triclinic CuTiF₆(001) slab [P-1], top layer half a layer of Cu, then 3 F, from the bulk band edges / HSE06 / ionization energy 10.41 eV